Computed values

PBEsol on HSE06 geometries predicts that a pair made of the O vacancy and Ca at the Al position (V<sub>O</sub>–Ca<sub>Al</sub>) in alpha-Al<sub>2</sub>O<sub>3</sub> (charge 0, spin 1/2, about C1 symmetry, nucleus: O with 4 Al at 1.85 to 1.98 Å, 1.96 Å from the atom with the most spin) has a ¹⁷O isotropic hyperfine coupling constant of -45.6 MHz, a ¹⁷O dipolar hyperfine coupling T (A∥ = a<sub>iso</sub> + 2T) of -6.73 MHz, a ¹⁷O quadrupolar coupling constant C<sub>Q</sub> of 2.48 MHz and a spin density integrated over the atom's Voronoi cell of 0.048 electrons.
DD-PBE0 on HSE06 geometries gives Ge on Zr's site next to a vacancy of O in monoclinic ZrO2 (space group P21/c) (charge +1, spin 1/2, on the O site with 3 Zr at a mean 2.09 Å, about C1 symmetry, nucleus: O with 1 Ge at 2.09 Å and 3 Zr at 2.15 to 2.29 Å, 2.09 Å from the atom with the most spin) (remark: this charge is never the stable one) a ¹⁷O isotropic hyperfine coupling constant of -74.3 MHz, a ¹⁷O dipolar hyperfine coupling T (A∥ = a<sub>iso</sub> + 2T) of -15.8 MHz, a ¹⁷O quadrupolar coupling constant C<sub>Q</sub> of -2.77 MHz and a spin density integrated over the atom's Voronoi cell of 0.103 electrons.
PBEsol on HSE06 geometries predicts that Nb at the Hf position (Nb<sub>Hf</sub>) in monoclinic HfO<sub>2</sub> (space group #14) (charge 0, spin 1/2, about C1 symmetry, nucleus: O with 1 Nb at 2.04 Å and 2 Hf at 2.04 to 2.14 Å, 2.04 Å from the atom with the most spin) has a ¹⁷O isotropic hyperfine coupling constant of 3.52 MHz, a ¹⁷O dipolar hyperfine coupling T (A∥ = a<sub>iso</sub> + 2T) of -3.65 MHz, a ¹⁷O quadrupolar coupling constant C<sub>Q</sub> of -1.27 MHz and a spin density integrated over the atom's Voronoi cell of 0.035 electrons.
DD-PBE0 on HSE06 geometries predicts that a pair made of the Li interstitial and N at the O position (Li<sub>i</sub>–N<sub>O</sub>) in wurtzite ZnO (space group #186) (charge +1, spin 1/2, about Cs symmetry, nucleus: O with 4 Zn at 1.93 to 2.00 Å, 3.14 Å from the atom with the most spin) has a ¹⁷O isotropic hyperfine coupling constant of -11.5 MHz, a ¹⁷O dipolar hyperfine coupling T (A∥ = a<sub>iso</sub> + 2T) of -6.70 MHz, a ¹⁷O quadrupolar coupling constant C<sub>Q</sub> of 0.35 MHz and a spin density integrated over the atom's Voronoi cell of 0.037 electrons.
HSE06 gives a pair made of F at the O position and F at the O position (F<sub>O</sub>–F<sub>O</sub>) in rutile TiO<sub>2</sub> (charge +1, spin 1/2, about C1 symmetry, nucleus: O with 3 Ti at 1.90 to 2.03 Å, 2.03 Å from the atom with the most spin) (remark: this charge is never the stable one) a ¹⁷O isotropic hyperfine coupling constant of 5.59 MHz, a ¹⁷O dipolar hyperfine coupling T (A∥ = a<sub>iso</sub> + 2T) of -2.18 MHz, a ¹⁷O quadrupolar coupling constant C<sub>Q</sub> of 1.37 MHz, an asymmetry parameter η of 0.72, a spin density integrated over the atom's Voronoi cell of 0.013 electrons and a site-projected net spin of s character (PAW sphere) of -0.001 electrons.
DD-PBE0 on HSE06 geometries gives F on O's site next to F on O's site in cubic Y2O3 (space group Ia-3) (charge +1, spin 1/2, about C1 symmetry, nucleus: O with 4 Y at 2.19 to 2.33 Å, 2.19 Å from the atom with the most spin) (remark: this charge is never the stable one) a ¹⁷O isotropic hyperfine coupling constant of -14.2 MHz, a ¹⁷O dipolar hyperfine coupling T (A∥ = a<sub>iso</sub> + 2T) of -2.29 MHz, a ¹⁷O quadrupolar coupling constant C<sub>Q</sub> of -0.86 MHz and a spin density integrated over the atom's Voronoi cell of 0.049 electrons.
DD-PBE0 on HSE06 geometries gives a pair made of Ga at the Hf position and F at the O position (Ga<sub>Hf</sub>–F<sub>O</sub>) in HfZrO<sub>4</sub> (space group #7) (polar orthorhombic phase, Hf and Zr in alternate (001) planes, charge -1, spin 1/2, on the O site with 2 Hf and 1 Zr at a mean 2.11 Å, about C1 symmetry, nucleus: O with 1 Ga at 1.98 Å, 2 Zr at 2.15 to 2.21 Å and 1 Hf at 2.21 Å, 1.98 Å from the atom with the most spin) (remark: this charge is never the stable one) a ¹⁷O isotropic hyperfine coupling constant of -77.9 MHz, a ¹⁷O dipolar hyperfine coupling T (A∥ = a<sub>iso</sub> + 2T) of -7.58 MHz, a ¹⁷O quadrupolar coupling constant C<sub>Q</sub> of 1.34 MHz and a spin density integrated over the atom's Voronoi cell of 0.057 electrons.
r2SCAN on HSE06 geometries gives vanadium at the Ge position in tetragonal GeO<sub>2</sub> (charge -1, spin 1, about D2h symmetry, nucleus: O with 3 Ge at 1.87 to 1.92 Å, 3.94 Å from the atom with the most spin, mean of 8 alike) (remark: in a test radical the isotropic part was over 25% off the all-electron value) a ¹⁷O isotropic hyperfine coupling constant of -0.76 MHz and a ¹⁷O dipolar hyperfine coupling T (A∥ = a<sub>iso</sub> + 2T) of -0.17 MHz.
HSE06 gives a pair made of the H interstitial and N at the O position (H<sub>i</sub>–N<sub>O</sub>) in hexagonal La<sub>2</sub>O<sub>3</sub> (space group #164) (charge -1, spin 1/2, on the O site with 6 La at a mean 2.73 Å, about C3v symmetry, nucleus: O with 4 La at 2.33 to 2.42 Å, 3.82 Å from the atom with the most spin, mean of 3 alike) (remark: this charge is never the stable one) a ¹⁷O isotropic hyperfine coupling constant of -0.84 MHz, a ¹⁷O dipolar hyperfine coupling T (A∥ = a<sub>iso</sub> + 2T) of -2.45 MHz, a ¹⁷O quadrupolar coupling constant C<sub>Q</sub> of 0.79 MHz, an asymmetry parameter η of 0.70, a spin density integrated over the atom's Voronoi cell of 0.044 electrons and a N<sub>p</sub>↑ − N<sub>p</sub>↓ in the atom's PAW sphere of 0.009 electrons.
HSE06 predicts that a pair made of the O vacancy and La at the Hf position (V<sub>O</sub>–La<sub>Hf</sub>) in zircon-type HfSiO<sub>4</sub> (charge +2, spin 1/2, about C1 symmetry, nucleus: O with 1 Si at 1.60 Å, 1 Hf at 2.13 Å and 1 La at 2.43 Å, 2.41 Å from the atom with the most spin) (remark: the defect's images may have set the spin's place) has a ¹⁷O isotropic hyperfine coupling constant of -5.60 MHz, a ¹⁷O dipolar hyperfine coupling T (A∥ = a<sub>iso</sub> + 2T) of -16.3 MHz, a ¹⁷O quadrupolar coupling constant C<sub>Q</sub> of 3.60 MHz, an asymmetry parameter η of 0.54, a spin density integrated over the atom's Voronoi cell of 0.089 electrons and a site-projected net spin of s character (PAW sphere) of 0.001 electrons.
r2SCAN on HSE06 geometries predicts that a pair made of the Mg vacancy and Sc at the Mg position (V<sub>Mg</sub>–Sc<sub>Mg</sub>) in MgO (space group #225) (charge 0, spin 1/2, about Cs symmetry, nucleus: O with 6 Mg at 2.08 to 2.15 Å, 2.94 Å from the atom with the most spin) (remark: HSE06, which gave the structure, may spread the hole too far; in a test radical the isotropic part was over 25% off the all-electron value) has a ¹⁷O isotropic hyperfine coupling constant of -2.93 MHz and a ¹⁷O dipolar hyperfine coupling T (A∥ = a<sub>iso</sub> + 2T) of -4.92 MHz.
r2SCAN on HSE06 geometries gives Al on Si's site next to Zr on Si's site in α-quartz SiO2 (space group P3221) (charge 0, spin 1/2, about C1 symmetry, nucleus: O with 2 Si at 1.61 to 1.62 Å, 4.75 Å from the atom with the most spin) (remark: HSE06, which gave the structure, may spread the hole too far; in a test radical the isotropic part was over 25% off the all-electron value) a ¹⁷O isotropic hyperfine coupling constant of -2.28 MHz and a ¹⁷O dipolar hyperfine coupling T (A∥ = a<sub>iso</sub> + 2T) of -5.93 MHz.